Formula, Symmetry, Functional, Mo-site bond length averaged over the 11 nearest neighbours [Å]
molybdenum diphosphide, "C2/m, #12", r2SCAN meta-GGA, 2.680